the dissociation of SiH$_4$* into SiH$_3$* and H* on the Si-terminated C54 TiSi$_2$(111) surface precovered with 10.3 Cl atoms/nm² (surface cell area 1.36 nm²) was studied in rev-vdW-DF2 (remark: the layer has a lower arrangement that the search missed; the surface itself rearranges; counts from the reactant's rearranged layer; the top may be too high, as its layer is in a higher form than the reactant's; may include a further rebuilding of the surface), where its breaking Si-H bond distance at the TS equals 1.88 Å, its transition-state imaginary-mode wavenumber with immobile slab atoms, sign dropped equals 398 1/cm, its transition-state net Bader charge of the adsorbate equals -0.05 e and its ZPE correction to the forward barrier equals -0.03 eV.
Within PBEsol + harmonic transition-state theory on rescaled r2SCAN geometries and vibrations, Cl diffusing interstitially in TaC (space group Fm-3m, no. 225) (at rest Cl takes a site of C and pushes that atom out, under 1 bar of Cl2, as if the solution stayed dilute and no compound formed) (remark: not checked against measurements; the small cell strains the interstitial, raising its energy; the small cell strains the saddle, raising its energy; a lower path may have been missed) is found to have a log₁₀ of the permeability Φ (atoms m⁻¹ s⁻¹) at 100 °C of -138.2, a log₁₀ of the permeability Φ (atoms m⁻¹ s⁻¹) at 400 °C of -68.8 and a log₁₀ of the permeability Φ (atoms m⁻¹ s⁻¹) at 800 °C of -36.6.